Calculated properties

Calculations on a two-dimensional (2D) nanosheet of Bi4O4Cl3Br in Amm2 (number of layers: 1) with HSE06 yield an E_vac − E_VBM of 8.12 eV. With r²SCAN, we obtain for a two-dimensional (2D) nanosheet of Hf2Zr2Se4Te3S an E_vac − E_VBM of 5.27 eV. Calculations on a two-dimensional (2D) nanosheet of LaOBiSe2 with PBEsol+D3(BJ) yield an E_vac − E_VBM of 5.38 eV. Calculations on the (11-20) surface of CdHgSeTe in R3m (8.9 Å film) with PBEsol yield an E_vac − E_VBM of 5.28 eV.